{"formula": "amorphous GeSe", "case": "one He atom, at one cell's bottleneck, centred 2.15 Å from the nearest atom of the undisturbed glass, closest contact He to Se 2.60 Å", "xc": "transition-state theory on r²SCAN+rVV10", "remark": "not checked against measurements; a learned potential made the glass; uncertain by an order of magnitude or more; a real film may be far more permeable", "log10 P at 25 °C for that cell (dilute-gas permeability P in mol/(m·s·Pa))": -23.5, "log10 P at 200 °C for that cell (dilute-gas permeability P in mol/(m·s·Pa))": -19.7, "log10 P at 400 °C for that cell (dilute-gas permeability P in mol/(m·s·Pa))": -17.8}
{"formula": "amorphous Nb2O5", "case": "one triplet O2 molecule", "xc": "transition-state theory on r²SCAN on r²SCAN+rVV10 geometries", "remark": "not checked against measurements; a learned potential made the glass; the search can miss sites where the gas takes an electron or reacts; uncertain by an order of magnitude or more; a real film may be far more permeable; in some cells what the saddle joins is unconfirmed, or the top is approximate, as no saddle converged, or a lower path may be missing", "log10 of the permeation coefficient in mol/(m·s·Pa) (low-pressure limit, 25 °C, median of 5 cells)": -46.2, "log10 of the permeation coefficient in mol/(m·s·Pa) (low-pressure limit, 200 °C, median of 5 cells)": -34.9, "log10 of the permeation coefficient in mol/(m·s·Pa) (low-pressure limit, 400 °C, median of 5 cells)": -29.2}
{"formula": "vitreous Y₂O₃", "case": "one He atom", "xc": "transition-state theory on PBE0-D3(BJ) on r²SCAN+rVV10 geometries", "remark": "not checked against measurements; a learned potential made the glass; uncertain by an order of magnitude or more; a real film may be far more permeable; in some cells counted from a lower form of the glass", "log10 of the permeation coefficient in mol/(m·s·Pa) (low-pressure limit, 25 °C, median of 5 cells)": -37.7, "log10 of the permeation coefficient in mol/(m·s·Pa) (low-pressure limit, 200 °C, median of 5 cells)": -28.8, "log10 of the permeation coefficient in mol/(m·s·Pa) (low-pressure limit, 400 °C, median of 5 cells)": -24.3}
{"formula": "borosilicate glass with four B to 15 Si (modelled as Si30B8O72)", "case": "one N2 molecule", "xc": "transition-state theory on r²SCAN on r²SCAN+rVV10 geometries", "remark": "not checked against measurements; the glass is a bond-switching model; uncertain by an order of magnitude or more; a real film may be far more permeable", "log10 of the permeation coefficient in mol/(m·s·Pa) (low-pressure limit, 200 °C, median of 5 cells)": -25.4, "log10 of the permeation coefficient in mol/(m·s·Pa) (low-pressure limit, 400 °C, median of 5 cells)": -22.1, "log10 of the permeation coefficient in mol/(m·s·Pa) (low-pressure limit, 900 °C, median of 5 cells)": -18.6}